First-principles data

Mo3Cr3Si2 (No. 155) (-3% uniaxial deformation along [0001]) was studied in DFT (PBEsol), where its cell volume per atom equals 13 Å³ per atom.
Within r2SCAN meta-GGA, tantalum metal (No. 229) is found to have a C44 of 82.09 GPa, a VRH Poisson's ratio of 0.342, a vL (polycrystal) of 4.259 km s⁻¹, a polycrystalline transverse sound velocity of 2.087 km s⁻¹ and an elastic Debye temperature θD of 265.5 K. Experimentally, it has a C44 of 82 GPa (bcc), a Poisson's ratio of 0.342 (fiber), a longitudinal speed of sound of 4100 m/s (bcc), a transverse speed of sound of 2.09 km/s and a Debye temperature of 230 K (calorimetric, low temperature).
ZrSi4C5 (No. 44) was studied in PET-MAD-S 1.6 (machine-learned potential), where its enthalpy of formation equals -0.2 eV atom⁻¹.
Within DFT (PBEsol), WRu3N4 (P-3m1) (on the lattice of WMo3N4) is found to have a calculated VBM–CBM gap of 0.0 eV.